Calculated properties

Compound; Space group; Case; Method; Density of states within about 0.2 eV of the Fermi energy [states/eV per atom]
hafnium gallium phosphide (Hf6GaP2); P-62m, no. 189; (10-10) facet, 12.3 Å thick layer; r2SCAN meta-GGA; 0.731
Cr-Al compound Cr2Al; P-3m1, no. 164; (10-10) facet, 7.0 Å thick layer; HSE06 hybrid DFT; 0.588